crystal  symmetry  functional  L*  a*  yellowness (b*)  CIE 1976 a,b chroma
Ni2PtTe6  C2/m  r2SCAN+rVV10  85  -1  5  5
ScMg2Au  P4mm  r2SCAN  82  4  3  5
La2W3Si4  P21/c  r2SCAN  75  0.00  0.00  1
CaMgAgSn2  I-4m2  r2SCAN  75  -5  4  7
ZrTiSbP  P-3m1  r2SCAN  74  3  -1  3
Y2Pd3Ga4Al  P-4m2  r2SCAN  79  6  14  15
Li2MgIr  P-43m  r2SCAN  84  2  4  4
La2Pd4AuGa3  P-4m2  r2SCAN  77  3  3  4